DFT results

r²SCAN predicts that magnesium zirconium carbide (Mg2Zr2C) (R-3m) has a 400–700 nm absorption cross section per volume of a sphere in water in the small-particle limit of 22 μm²/μm³ and a 700–1350 nm absorption cross section per volume of a sphere in water in the small-particle limit of 3.2 μm²/μm³.
r²SCAN+rVV10 shifted to the HSE06 gap predicts that Cs2GeSe3 (C2/m) has a real part of the refractive index for E ∥ b at 589 nm of 2.08, a refractive index for 589 nm light polarised at an angle of 14° to the a-axis of 2.22 and an index of refraction at 589 nm for light polarized 47° from the c-axis of 2.26.
r²SCAN gives cerium manganese sulfide (Ce8MnS17) (C2/m) a mean Bader charge on cerium atoms of 1.97 e, a mean Bader charge on manganese atoms of 1.35 e and a mean Bader charge on sulfur atoms of -1.01 e.
r²SCAN+rVV10 gives K2SmHoTe4 (P2/m) an avg. Bader vol. (K) of 22.2 Å^3, an avg. Bader vol. (Sm) of 20.0 Å^3, an avg. Bader vol. (Ho) of 17.6 Å^3 and an avg. Bader vol. (Te) of 50.0 Å^3.
r²SCAN+U+rVV10 gives rubidium potassium cobalt bromide (RbKCoBr4) (P21/m) a calculated energy band gap of 3.28 eV.
r²SCAN+rVV10 gives strontium palladium bromide (SrPdBr4) (I-4m2) an in-plane (ab) electron effective mass of 0.50 m_0 and an electron effective mass along [001] of 10 m_0.
r²SCAN gives the Ca-Mg-In compound Ca2MgIn6 (P6/mmm) a reflectance at 450 nm of 71 %, a reflectance at 550 nm of 72 %, a reflectance at 633 nm of 74 % and a reflectance at 650 nm of 74 %.
r²SCAN predicts that the Y-Pd-Cu-Al compound Y3PdCu2Al3 (P-62m) has an ε2 at 0.5 eV excluding the intraband (Drude) term of 59, an ε2 at 0.75 eV excluding the intraband (Drude) term of 33, an ε2 at 1 eV excluding the intraband (Drude) term of 27, an ε2 at 1.25 eV excluding the intraband (Drude) term of 17, an ε2 at 1.5 eV excluding the intraband (Drude) term of 14 and an ε2 at 2 eV excluding the intraband (Drude) term of 14.
r²SCAN+rVV10 gives Ba4PHS2 (Imma) a ΔEf of -1.69 eV per atom.
HSE06 predicts that C14H28Al4B2Br14N4 (P-1) has a calculated energy band gap of 3.63 eV.
r²SCAN+rVV10 predicts that Y4Sb2Te (I-42d) has a magnetic moment on the yttrium atom of 0.17 Bohr magnetons.
r²SCAN+rVV10 shifted to the HSE06 gap gives SrTeSe2 (P1) a zero-frequency electronic refractive index of 3.50, an ion-clamped dielectric constant of 12.3, a real part of the complex refractive index at 589 nm of 3.26, a birefringence Δn at long wavelengths of 1.395, a birefringence Δn at 589 nm of 2.126 and an optical absorption edge at 1 μm⁻¹ (direct transitions only) of 1.20 eV.